Calculated properties

Crystal & Symmetry & Case & Theory & Remark & Semilocal electron affinity [eV] & Semilocal ionisation energy [eV] \\
\hline
SrLa2O4 & No. 62 & (001) facet & DFT-r2SCAN & - & 1.63 & 5.34 \\
cadmium indium selenide & No. 121 & (001) facet & r2SCAN+rVV10 & about 0.7 eV more on a face of like energy & 4.52 & 5.72 \\
tetragonal calcium titanium trioxide perovskite & - & (112) facet & DFT-r2SCAN & from the mean of two faces 0.3 eV apart; about 0.5 eV less on a face of like energy; the crystal distorts in a learned potential & 3.94 & 6.68 \\
Rb2AgBiF6 & Fm-3m & (100) surface & r2SCAN+rVV10 & from the mean of two faces 0.6 eV apart; about 1.0 eV more on a face of like energy; a learned potential puts a cut that couldn't be used 0.06 J/m² lower; the crystal distorts in a learned potential & 1.25 & 4.12 \\
BaMg2Si2O7 & Cmcm & (110) surface & r2SCAN+rVV10 & - & 1.73 & 6.67 \\
strontium metasilicate & No. 2 & (001) facet & r2SCAN+rVV10 & - & 0.89 & 6.01 \\
wolframite-type scandium orthotantalate & - & (010) facet & r2SCAN+rVV10 & - & 2.82 & 7.54 \\
Y3Si6N11 & No. 100 & (110) facet & DFT-r2SCAN & a learned potential puts a cut that couldn't be used 0.46 J/m² lower & 0.36 & 3.89 \\
cobalt(II) aluminate & No. 227 & (100) facet & r2SCAN+rVV10 & - & 2.46 & 4.73 \\
wurtz-stannite Ag2CdSiS4 & - & (010) facet & r2SCAN+rVV10 & - & 4.14 & 5.65 \\
silver(I) hexafluorophosphate & No. 225 & (100) facet & r2SCAN+rVV10 & about 0.5 eV less on a face of like energy; the crystal distorts in a learned potential & 3.74 & 7.53 \\
thallium monofluoride & No. 221 & (110) facet & r2SCAN+rVV10 & a learned potential puts a cut that couldn't be used 0.12 J/m² lower; the crystal distorts in a learned potential & 3.78 & 5.21 \\
TlDyTe4 & No. 125 & (001) facet & r2SCAN+rVV10 & 4f levels left out & 3.25 & 3.47 \\
dolomite-type MgSn(BO3)2 & - & (10-14) facet & DFT-r2SCAN & about 0.5 eV less on a face of like energy & 3.45 & 8.18 \\
CdGa4Sb4Se & No. 160 & (01-120) facet & r2SCAN+rVV10 & - & 4.09 & 4.69 \\
Ga2MoO6 & No. 136 & (110) facet & r2SCAN+rVV10 & - & 6.82 & 7.82 \\